Calculated properties

Formula	Symmetry	System	Functional	Remark	Highest Γ-point phonon frequency [cm⁻¹]
CsNbO3	R3m, rhombohedral	-	r²SCAN	without LO-TO splitting	682
Hf2IrSi2	Immm, orthorhombic	-	PBEsol	without LO-TO splitting	472
Cd4SSe2Te	P-4m2	-	PBEsol+U+SOC	without LO-TO splitting	248
CaB2SnO6	R-3c, rhombohedral	-	HSE06	without LO-TO splitting	1274
CaMg5P4	P-3m1, trigonal	+2.4% biaxial (0001) strain at constant perpendicular cell length	PBEsol	without LO-TO splitting	333
La2Zn2AsSbO2	P4mm, tetragonal	(001) plane strained biaxially by +0.8%	MACE-MPA-0 (machine-learned potential)	without LO-TO splitting	414
A15 V3Si	Pm-3n	-3% uniaxial strain along [110]	r²SCAN	without LO-TO splitting	375
HgSiF6	R-3	-	HSE06	without LO-TO splitting	694
TaTiWMo	P4mm, tetragonal	-	HSE06	without LO-TO splitting	280
Rb2AuCuSe2	C2/m, monoclinic	-	SevenNet-0 (machine-learned potential)	without LO-TO splitting	260
L21 YPd2Sn	-	at a pressure of 10 GPa	SOGGA	without LO-TO splitting	202
KPt2As2	I4/mmm	on the lattice of KCo2As2	PBEsol	without LO-TO splitting	263